When Sb2ScBiSe3Te3 (Pm) is calculated with r2SCAN+D3(BJ), the mean electron mass is 0.27 electron masses.
When FePtCu2 (P4mm) is calculated with DFT-HSE06, the density of states within about 0.2 eV of the Fermi level is 0.325 states/eV per atom, the spin polarisation near the Fermi level is -31.99 % and the largest spin moment on one atom is 3.358 μB.
When orthorhombic O1 Si1 Sr3 (001) (Pnma) (14.1 Å slab) is calculated with HSE12s, the ionization potential is 1.90 eV.
We ran DFT-r2SCAN on the (100) surface of tetragonal YOCl (P4/nmm) (5.8 Å film) and found that its electron affinity is 1.84 eV.
When Rb2PdBr2ClI (Amm2) is calculated with DFT-HSE06, the density is 3.600 g/cm³, the mean distance to the nearest neighbour is 2.724 Å, the lattice constant a is 4.617 Å, the lattice constant b is 11.09 Å, the lattice constant c is 10.80 Å and the mean distance from Cl to its nearest neighbour is 2.363 Å.
When neutral interstitial H in rhombohedral B4 Ga1 P5 (R3m) (30 atoms per supercell) is calculated with r2SCAN-L, the density of states within about 0.4 eV of the Fermi level is 0.086 states/eV per atom.
When tetragonal Ag1 O4 P1 Zn1 (I-4) is calculated with DFT-r2SCAN, the energy of formation is -1.79 eV per atom.
When Ag incorporated on the Pt sublattice in orthorhombic platinum germanide (PtGe$_2$) (Pnnm) (on 1 of 8 sublattice sites) is calculated with DFT-r2SCAN, the density of states within about 0.4 eV of the Fermi level is 0.319 states/eV per atom.
We ran DFT (LDA) on a neutral native Hf interstitial in hexagonal B2 Bi1 Hf3 (P6$_3$/mmc) (36 atoms per supercell) and found that its density of states within about 0.4 eV of the Fermi level is 0.472 states/eV per atom.
We ran DFT-PBEsol on monoclinic Ga4 O8 Si1 (001) (C2/m) (22.6 Å slab) and found that its calculated band gap is 1.23 eV.
When orthorhombic As1 Ga3 P2 (Pmn2$_1$) is calculated with DFT-HSE06, the calculated widest gap near the Fermi level is 2.021 eV and the calculated gap between filled and empty levels is 2.021 eV.
We ran PBEsol+DMFT on CoNiCu2 (C2/m) and found that its largest lasting moment of a d shell in the paramagnet is 1.213 μB, its largest instantaneous moment of a d shell is 1.691 μB and its mass enhancement of the quasiparticles is 3.043.